Computed values

* amorphous InGaZnO4 (cooled at 270 K/ps), O atom (bonded to 1 In, 1 Ga and 1 Zn; 3.69 Å from the defect) at an O vacancy holding one H (charge +1; as H on metal; the missing O was bonded to 1 In, 1 Ga and 2 Zn; nearest metals Ga at 1.9 Å, Zn at 2.0 Å, In at 2.1 Å, Zn at 2.6 Å and Ga at 3.5 Å): LAK on r2SCAN geometries (remark: such values missed their lab check; a learned potential made the glass) ¹⁷O QCC (C_Q) 4.75 MHz